First-principles data

## Ti2GaC MAX phase (space group P63/mmc)
LDA results
near-Fermi-level density of states (DOS, window half-width ≈ 0.4 eV): 0.380 states/eV per atom

## In₃AlAsSb₃ (space group P3m1), tin incorporated on the aluminum sublattice, site fraction 1/4
r²SCAN+rVV10+SOC results
near-Fermi-level density of states (DOS, window half-width ≈ 0.4 eV): 0.090 states/eV per atom

## silver copper tin selenide (AgCu₂SnSe₄) (space group I4̄2m), indium incorporated on the tin sublattice, site fraction 1/4
r²SCAN results
near-Fermi-level density of states (DOS, window half-width ≈ 0.4 eV): 0.550 states/eV per atom

## gallium sulfide (Ga₃S₄) (space group I4₁/amd), neutral sulfur-site vacancy, simulation box of 28 atoms
BEEF-vdW results
near-Fermi-level density of states (DOS, window half-width ≈ 0.4 eV): 0.218 states/eV per atom

## Ta-Nb-W-Mo compound Ta₂Nb₂W₇Mo (space group P3m1)
LDA results
near-Fermi-level density of states (DOS, window half-width ≈ 0.4 eV): 0.491 states/eV per atom

## Y₆ZnTe₃S₂ (space group C2/m)
HSE06 results
near-Fermi-level density of states (DOS, window half-width ≈ 0.4 eV): 0.331 states/eV per atom

## Heusler VCo₂Ga, iridium incorporated on the cobalt sublattice, 12.5% Ir-doped
PBEsol results
remark: doubtful: the average over energy may be far from the value at the Fermi level itself, and can even change the other way
near-Fermi-level density of states (DOS, window half-width ≈ 0.4 eV): 0.780 states/eV per atom

## zirconium germanide (Zr₃Ge₂) (space group P4/mbm), niobium incorporated on the zirconium sublattice (4-fold site), site fraction 1/18
optB88-vdW results
near-Fermi-level density of states (DOS, window half-width ≈ 0.4 eV): 0.703 states/eV per atom

## Ir-Ga compound Ir₂Ga (space group P2/m), neutral interstitial hydrogen atom, simulation box of 24 atoms
rev-vdW-DF2 results
near-Fermi-level density of states (DOS, window half-width ≈ 0.4 eV): 0.522 states/eV per atom

## PoSe (space group P4/mmm)
PBEsol+SOC results
near-Fermi-level density of states (DOS, window half-width ≈ 0.4 eV): 0.651 states/eV per atom

## Ti-Co-Ni-Zn compound Ti₃Co₂Ni₂Zn (space group Cm)
r²SCAN results
near-Fermi-level density of states (DOS, window half-width ≈ 0.4 eV): 0.698 states/eV per atom
spin polarisation of the electronic states near the Fermi level: 22.63 %
largest local spin magnetic moment μ_spin: 1.474 μB

## Sc4NS (space group C2/m), Br substituting for S, 1 in 6
PBEsol results
near-Fermi-level density of states (DOS, window half-width ≈ 0.4 eV): 0.674 states/eV per atom